DFT results

SrYAu2Ga2 in P-3m1, trigonal was studied in DFT-r2SCAN, where its DOS within ~0.2 eV of E_F equals 0.470 states/eV per atom.